Task: estimate the HSE06 on r2SCAN geometries result for an O atom (bonded to 1 In, 1 Ga and 1 Zn at 1.84 to 2.19 Å) in amorphous-phase InGaZnO4 (defect-free quenched configuration #2) (remark: such values missed their lab check; a learned potential made the glass).
Answer: oxygen-17 quadrupolar coupling C_Q 4.94 MHz